Computed values

| crystal | space group | case | experimental value | theory | remark | result |
|---|---|---|---|---|---|---|
| NiCo$_2$SiGe | P-6m2 | at 6 GPa | - | DFT-HSE06 | - | density of states within about 0.2 eV of the Fermi energy 0.397 states/eV per atom |
| Ca$_4$Co | Pm-3m | - | - | DFT-HSE06 | - | average volume per atom 34 Å³ per atom |
| Be3CdSe4 | P-43m | - | - | DFT-r2SCAN | - | maximum zone-centre vibrational frequency of the computational cell 520.3 cm^-1; ΔE$_{mix}$ vs. F-43m BeSe and F-43m CdSe 89.15 meV/atom |
| Ti2WSi6 | C222 | - | - | DFT (LDA) | doubtful: it includes the strain energy of another functional's geometry | ΔH$_f$ -0.6 eV per atom |
| TaMoW$_2$ | Fm-3m | - | - | optB88-vdW | - | bulk modulus 267 GPa |
| ordered Cd$_{0.4}$Hg$_{0.4}$Zn$_{0.2}$Se | R3m | -1.2% biaxial strain in the (10-10) plane | - | DFT-PBEsol | - | average volume per atom 27 Å³ per atom |
| HfCuGe | P4/nmm | - | - | DFT-HSE06 | - | computed E$_g$ 0.0 eV |
| CsSiH2 | C2 | - | - | DFT-PBEsol | - | mean clamped-ion dielectric constant 3.567; mean long-wavelength refractive index 1.889 |
| CaAgO$_2$ | C2/m | - | - | DFT-HSE06 | - | ΔH$_f$ -1.5 eV per atom |
| CsNaHgS$_2$ | I-4m2 | - | - | LDA+U | - | average volume per atom 25 Å³ per atom |
| silicon (Si) | Ia-3 | -3% biaxial strain in the (001) plane | Si (Si-III (gamma), cubic, Ia-3): density 2.559 g/cm³ (metastable, after pressure release) | DFT-r2SCAN | - | mass per unit volume 2.668 g/cc; mean nearest-neighbor separation 2.311 angstrom; smallest first-neighbour distance of silicon 2.311 angstrom; distance from Si to its farthest first-shell neighbor 2.368 angstrom; lattice strain Δd/d$_0$ of the (001) planes 1.348 % |
| Zn$_2$HgSe$_2$Te | Cm | - | - | DFT-HSE06 | - | computed E$_g$ 0.3 eV |
| PoAl$_2$S$_4$ | I4/m | - | - | rVV10+SOC | - | computed E$_g$ 1.6 eV |
| TiGe | Pnma | - | resistivity 152.2 μΩ cm (298 K) | DFT-PBEsol | doubtful | electron-phonon resistivity at 300 K 27 uOhm cm |
| Mg$_2$Cd | C2/c | on the lattice of Mg2Rh | - | DFT-PBEsol | - | density of states within about 0.2 eV of the Fermi energy 0.265 states/eV per atom; direction-averaged Drude plasma frequency 7.011 eV; direction-averaged resistivity scaling figure of merit (ρ$_{0λ}$) 11.28 10⁻¹⁶ Ω m² |
| MgHf$_2$C | P6$_3$/mmc | - | - | optB88-vdW | - | average volume per atom 18 Å³ per atom |
| Cd3Zn2Te5 | R3m | +1.5% uniaxial strain along [11-20] | - | Stillinger-Weber (force field) | - | average volume per atom 32 Å³ per atom |
| CaMgSb | I4/mmm | - | - | optB88-vdW | - | lowest zone-centre optic mode frequency (negative when imaginary) 71.10 cm^-1 |
| HfMoSi2C4 | P3m1 | -1% biaxial strain in the (0001) plane | - | rev-vdW-DF2 | doubtful: the average over energy may be far from the value at the Fermi level itself, and can even change the other way | density of states within about 0.2 eV of the Fermi energy 0.411 states/eV per atom |
| CdAlAsTe | R3m | - | - | PET-OMAD-S (machine-learned potential) | - | bulk modulus 52 GPa |
| rhombohedral LaCuO$_3$ | - | -1% biaxial strain in the (10-10) plane | - | DFT (LDA) | - | computed E$_g$ 0.0 eV |
| CaBe$_2$PAs | I4mm | - | - | DFT-PBEsol | - | ΔH$_f$ -0.6 eV per atom |
| ordered K$_{0.5}$Rb$_{0.5}$MgAs | P4mm | - | - | DFT-PBEsol | - | harmonic mean of the directional hole effective masses 0.599 mₑ; polycrystalline shear modulus in the Voigt-Reuss-Hill approximation 17.84 GPa; E$_{VRH}$ 43.78 GPa; c$_{11}$ 66.95 GPa; c$_{12}$ 8.46 GPa |
| WPd$_2$ | Immm | - | - | DFT-HSE06 | - | computed E$_g$ 0.0 eV |